Computed values

We ran r2SCAN+rVV10 with HSE06 band edges on a PaN(111) [Fm3̄m]/InSe(0001) [P6̄m2] Schottky contact (remark: this method failed a lab check: a barrier's change between two metals on one substrate) and found that its electron injection barrier is 0.62 eV and its hole injection barrier is 0.48 eV.